Calculated properties

formula	space group	theory	calculated band-gap energy [eV]
SrAlGeN<sub>3</sub>	P2<sub>1</sub>	HSE06	4.19